Calculations on Cs6O2BrI (P4/mmm) with SevenNet-0 (machine-learned potential) (remark: without LO-TO splitting) yield a highest Γ-point phonon frequency of 224 1/cm.
With PBE, we obtain for HfVO4 (I-4m2) a theoretical density of 6.451 g/cm3, a mean nearest-neighbour (NN) spacing of 1.969 Å, a lattice constant a of 3.874 Å, a cell parameter along the c axis of 10.06 Å and a mean V-site bond distance (CN = 6) of 1.963 Å.
With r2SCAN, we obtain for zinc-blende AlP (F-43m) (+1.6% uniaxial strain along [110]) a V/N of 21 Å^3/atom.
With HSE06@PBE, we obtain for Al2SbPO8 (P222) a theoretical bandgap energy of 4.6 eV.
With GW (G₀W₀@PBE), we obtain for ScSbO3 (R-3) a theoretical bandgap energy of 3.8 eV.
With SevenNet-0 (machine-learned potential), we obtain for BaCuRuAs2 (I-4m2) (+3% uniaxial strain along [001]) a V/N of 22 Å^3/atom.
Calculations on WTiO4 (I-4m2) (+2% biaxial strain in the (001) plane) with PET-MAD-S 1.6 (machine-learned potential) yield an energy relative to the unstrained structure of 15.73 meV per atom and an average in-plane stress (tensile positive) of 10.81 GPa.
Calculations on Li2ScTaS4 (P2/m) (-1.5% uniaxial strain along [010]) with PBE yield a theoretical bandgap energy of 0.0 eV.
Calculations on GeSb2S2Te2 (R3m) (at 6 GPa) with rev-vdW-DF2 yield a theoretical bandgap energy of 0.0 eV.
Calculations on BaCo2CN (Fmmm) (+1.5% biaxial strain in the (001) plane) with PBEsol yield an electronic density of states near the Fermi level (within about 0.2 eV) of 0.559 states/eV per atom, an energy relative to the unstrained structure of 9.930 meV per atom and an average in-plane stress (tensile positive) of 6.262 GPa.
Calculations on K2CuSb (Cmcm) (-2% biaxial strain in the (001) plane) with r2SCAN yield a first-shell Sb bond distance (max.) of 2.493 Å and a strain perpendicular to the (001) plane of 1.951 %.
Calculations on CoNbSi2 (Pmmm) with optB86b-vdW yield an electronic density of states near the Fermi level (within about 0.2 eV) of 0.760 states/eV per atom and an average electron speed at the Fermi level of 3.038 10⁵ m/s.